Simulation summary

Within r2SCAN, LiSi3P3 in Pbam is found to have a formation energy from the elements of -0.28 eV per atom.